First-principles data

Compound	Space group	Case	Theory	Wavenumber of the lowest-lying optical phonon at the Brillouin zone centre (negative if imaginary) [cm⁻¹]
L12 AuCu3	Pm-3m	+3% uniaxial strain along [001], other dimensions held	PBEsol	110.6